Relaxed structures from a DFT study of the reaction TaBr5* → TaBr4* + Br* on Si-terminated TaSi2(10-12) precovered with 6.5 I per nm²

They can include metastable forms and reference structures, such as a clean host or a free molecule. Learned potentials proposed many of the starting structures, and made any amorphous part.

A slab (I10Si60Ta27), relaxed in rev-vdW-DF2 with the first 45 atoms held:
97
Lattice="14.3049 0 0 -4.6427 10.6756 0 0 0 30" pbc="T T F"
Si 10.787 1.638 6
Si 6.519 2.264 6.038
Si -0.298 5.197 6
Si 9.74 5.822 6.038
Si 2.923 8.755 6
Si -1.344 9.381 6.038
Si 13.721 0.529 6.488
Si 2.636 4.087 6.488
Si 5.857 7.646 6.488
Ta 8.317 0.564 6.88
Si 4.068 1.101 6.86
Ta 11.538 4.123 6.88
Si 7.289 4.66 6.86
Ta 0.454 7.681 6.88
Si 10.509 8.218 6.86
Ta 0.257 3.004 7.31
Ta 3.478 6.563 7.31
Ta 6.698 10.121 7.31
Ta 1.67 0.107 7.74
Ta 4.891 3.665 7.74
Ta 8.112 7.224 7.74
Si 9.069 3.049 7.759
Si -2.015 6.607 7.759
Si 1.205 10.166 7.759
Si 12.182 1.921 8.132
Si 1.098 5.48 8.132
Si 4.319 9.038 8.132
Si 6.761 2.045 8.581
Si 2.493 2.671 8.62
Si 9.981 5.604 8.581
Si 5.714 6.229 8.62
Si -1.103 9.162 8.581
Si 8.935 9.788 8.62
Si 9.695 0.936 9.069
Si -1.389 4.494 9.069
Si 1.831 8.053 9.069
Si 0.042 1.508 9.442
Si 3.263 5.067 9.442
Si 6.483 8.625 9.442
Ta 4.291 0.971 9.461
Ta 7.512 4.53 9.461
Ta 10.733 8.088 9.461
Ta 10.536 3.411 9.891
Ta -0.548 6.97 9.891
Ta 2.672 10.528 9.891
Ta 11.951 0.517 10.282
Si 5.056 3.473 10.348
Ta 0.864 4.08 10.255
Si 8.273 6.989 10.314
Ta 4.091 7.645 10.345
Si -2.797 10.584 10.303
Si 8.194 2.324 10.708
Si 11.395 5.865 10.686
Si 0.274 9.433 10.685
Si 12.774 3.098 11.149
Si 4.944 10.253 11.122
Si 2.697 2.47 11.226
Si 1.703 6.664 11.236
Si 9.141 9.57 11.2
Si 5.86 5.994 11.297
Si 5.727 1.362 11.735
Si -2.154 8.513 11.703
Si 8.923 4.891 11.755
Ta 6.774 8.584 11.945
Ta 0.265 1.431 11.964
Ta 3.431 4.958 12.021
Si 10.432 1.917 12.105
Si 2.382 9.017 12.059
Si -0.712 5.414 12.164
Ta 3.342 0.28 12.383
Ta 6.634 3.758 12.423
Ta 9.809 7.376 12.355
Ta 8.024 0.825 12.835
Si 1.106 3.754 12.847
Si 12.254 0.365 12.896
Ta 11.178 4.453 12.867
Ta 0.034 8 12.926
Si 4.467 8.399 12.955
Si 7.475 6.39 13.085
Si -3.634 9.939 13.075
Si 4.245 2.81 13.153
Si -2.211 6.786 13.546
Si 0.964 10.317 13.513
Si 12.958 2.718 13.578
Si 9.054 3.065 13.754
Si 1.281 5.891 13.812
Si 5.568 10.307 13.951
I 3.868 6.434 14.602
I 3.152 1.475 15.098
I 9.761 8.726 15.103
I 7.049 4.915 15.187
I 6.918 0.496 15.488
I 11.406 5.406 15.631
I -0.281 8.356 15.784
I 0.931 4.687 16.115
I 9.762 2.407 16.267
I 5.981 9.298 16.252
